DFT results

crystal & symmetry & theory & result \\
\hline
Sc6C2NS3 & C2/m & DFT-r2SCAN & EFG V$_{zz}$ (C) 0.19 ×10²¹ V/m²; asymmetry parameter of the electric field gradient at C 0.00; EFG V$_{zz}$ (N) 0.15 ×10²¹ V/m²; asymmetry parameter of the electric field gradient at N 0.23; unsigned quadrupole coupling constant (QCC) of N 0.073 MHz; highest nuclear quadrupole resonance frequency of nitrogen 0.059 MHz \\
LaCo3O6 & C2/m & r2SCAN+U & EFG V$_{zz}$ (La) -28.4 ×10²¹ V/m²; asymmetry parameter of the electric field gradient at La 0.00; unsigned quadrupole coupling constant (QCC) of La 141 MHz; highest nuclear quadrupole resonance frequency of lanthanum 30.3 MHz \\
La2MgZnSe5 & Cmc21 & DFT-r2SCAN & EFG V$_{zz}$ (Mg) -0.50 ×10²¹ V/m²; asymmetry parameter of the electric field gradient at Mg 0.64; unsigned quadrupole coupling constant (QCC) of Mg 2.40 MHz; highest nuclear quadrupole resonance frequency of magnesium 0.673 MHz; EFG V$_{zz}$ (Zn) 5.07 ×10²¹ V/m²; asymmetry parameter of the electric field gradient at Zn 0.11 \\
tetragonal Rh$_{2}$CuGa & No. 123 & DFT-r2SCAN & EFG V$_{zz}$ (Rh) -1.58 ×10²¹ V/m²; asymmetry parameter of the electric field gradient at Rh 0.93; EFG V$_{zz}$ (Cu) -0.53 ×10²¹ V/m²; asymmetry parameter of the electric field gradient at Cu 0.00; unsigned quadrupole coupling constant (QCC) of Cu 2.83 MHz; highest nuclear quadrupole resonance frequency of copper 1.42 MHz \\
monoclinic K$_{3}$Al$_{2}$As$_{3}$ & No. 11 & r2SCAN+rVV10 & EFG V$_{zz}$ (Al) -1.84 ×10²¹ V/m²; asymmetry parameter of the electric field gradient at Al 0.59; unsigned quadrupole coupling constant (QCC) of Al 6.53 MHz; highest nuclear quadrupole resonance frequency of aluminum 1.85 MHz \\
trigonal Pd$_{4}$Ag$_{3}$Bi$_{2}$ & No. 164 & DFT-r2SCAN & EFG V$_{zz}$ (Bi) 11.3 ×10²¹ V/m²; asymmetry parameter of the electric field gradient at Bi 0.00; unsigned quadrupole coupling constant (QCC) of Bi 116 MHz; highest nuclear quadrupole resonance frequency of bismuth 19.3 MHz \\
tetragonal Ti$_{4}$FeCu & No. 123 & DFT-r2SCAN & EFG V$_{zz}$ (Fe) 0.90 ×10²¹ V/m²; asymmetry parameter of the electric field gradient at Fe 0.00; EFG V$_{zz}$ (Cu) -3.69 ×10²¹ V/m²; asymmetry parameter of the electric field gradient at Cu 0.00; unsigned quadrupole coupling constant (QCC) of Cu 19.6 MHz; highest nuclear quadrupole resonance frequency of copper 9.82 MHz \\
orthorhombic GaCu$_{2}$TbSr$_{2}$O$_{7}$ & #46 & r2SCAN+U & EFG V$_{zz}$ (Sr) -3.23 ×10²¹ V/m²; asymmetry parameter of the electric field gradient at Sr 0.58; unsigned quadrupole coupling constant (QCC) of Sr 23.8 MHz; highest nuclear quadrupole resonance frequency of strontium 3.86 MHz; EFG V$_{zz}$ (Cu) -9.81 ×10²¹ V/m²; asymmetry parameter of the electric field gradient at Cu 0.04 \\
orthorhombic KVO(SO$_{4}$)$_{2}$ & No. 19 & DFT-r2SCAN & EFG V$_{zz}$ (K) 0.98 ×10²¹ V/m²; asymmetry parameter of the electric field gradient at K 0.73; unsigned quadrupole coupling constant (QCC) of K 1.42 MHz; highest nuclear quadrupole resonance frequency of potassium 0.772 MHz; EFG V$_{zz}$ (V) 3.09 ×10²¹ V/m²; asymmetry parameter of the electric field gradient at V 0.95 \\
orthorhombic La$_{3}$CuAg$_{2}$ & No. 65 & DFT-r2SCAN & EFG V$_{zz}$ (Cu) 1.54 ×10²¹ V/m²; asymmetry parameter of the electric field gradient at Cu 0.95; unsigned quadrupole coupling constant (QCC) of Cu 8.18 MHz; highest nuclear quadrupole resonance frequency of copper 4.66 MHz; EFG V$_{zz}$ (Ag) -1.06 ×10²¹ V/m²; asymmetry parameter of the electric field gradient at Ag 0.19 \\
tetragonal FeCoAl$_{2}$ & No. 139 & DFT-r2SCAN & EFG V$_{zz}$ (Al) -0.44 ×10²¹ V/m²; asymmetry parameter of the electric field gradient at Al 0.00; unsigned quadrupole coupling constant (QCC) of Al 1.55 MHz; highest nuclear quadrupole resonance frequency of aluminum 0.465 MHz \\
triclinic CsAg$_{2}$P$_{2}$Se$_{6}$ & No. 2 & r2SCAN+rVV10 & EFG V$_{zz}$ (P) -0.58 ×10²¹ V/m²; asymmetry parameter of the electric field gradient at P 0.72 \\
orthorhombic TiV$_{2}$Al$_{3}$ & No. 65 & DFT-r2SCAN & EFG V$_{zz}$ (Ti) 2.87 ×10²¹ V/m²; asymmetry parameter of the electric field gradient at Ti 0.00; unsigned quadrupole coupling constant (QCC) of Ti 17.1 MHz; highest nuclear quadrupole resonance frequency of titanium 3.67 MHz; EFG V$_{zz}$ (V) 2.10 ×10²¹ V/m²; asymmetry parameter of the electric field gradient at V 0.36 \\
orthorhombic BaCuInS$_{3}$ & No. 63 & DFT-r2SCAN & EFG V$_{zz}$ (Ba) -3.52 ×10²¹ V/m²; asymmetry parameter of the electric field gradient at Ba 0.52; unsigned quadrupole coupling constant (QCC) of Ba 20.1 MHz; highest nuclear quadrupole resonance frequency of barium 10.5 MHz; EFG V$_{zz}$ (Cu) -1.90 ×10²¹ V/m²; asymmetry parameter of the electric field gradient at Cu 0.54 \\
CaSb2F12 & C2 & r2SCAN+rVV10 & EFG V$_{zz}$ (Ca) -1.04 ×10²¹ V/m²; asymmetry parameter of the electric field gradient at Ca 0.13; unsigned quadrupole coupling constant (QCC) of Ca 1.03 MHz; highest nuclear quadrupole resonance frequency of calcium 0.220 MHz; EFG V$_{zz}$ (Sb) 5.35 ×10²¹ V/m²; asymmetry parameter of the electric field gradient at Sb 0.25 \\
Y2ScIn2 & P4/mbm & DFT-r2SCAN & EFG V$_{zz}$ (Y) 2.52 ×10²¹ V/m²; asymmetry parameter of the electric field gradient at Y 0.85; EFG V$_{zz}$ (Sc) 3.03 ×10²¹ V/m²; asymmetry parameter of the electric field gradient at Sc 0.00; unsigned quadrupole coupling constant (QCC) of Sc 16.1 MHz; highest nuclear quadrupole resonance frequency of scandium 3.46 MHz \\